Calculated properties

LuAgMgTe3 in R3m, no. 160 by HSE06 -> calculated electronic band gap 2.04 eV
SrCuTeF in P4/nmm, no. 129 by DD-r²SCANH with spin-orbit coupling -> calculated electronic band gap 2.72 eV
Li5AgAs2 in R3m by HSE06 -> calculated electronic band gap 1.36 eV
cubic K2TeCl6 in Fm-3m by HSE06 -> calculated electronic band gap 3.20 eV
Rb2GeTe2S in C2/m, no. 12 by HSEsol -> calculated electronic band gap 2.23 eV
Sr2PdN2 in Cmc2_1, no. 36 by HSEsol -> calculated electronic band gap 1.74 eV
RbLiMnO2 in P3m1, no. 156 by r²SCAN -> calculated electronic band gap 1.68 eV
Lu2In in Pnma, no. 62 by r²SCAN -> calculated electronic band gap 0.00 eV
Ba2Pd2Pb in Fdd2, no. 43 by r²SCAN -> calculated electronic band gap 0.00 eV
ordered Cs0.5Li0.5Cl in P4/nmm, no. 129 by r²SCAN+rVV10 -> calculated electronic band gap 5.93 eV
CsKNaSb in P-6m2, no. 187 by PBE -> calculated electronic band gap 0.12 eV
half-Heusler TiIrSn by HSE06 -> calculated electronic band gap 0.00 eV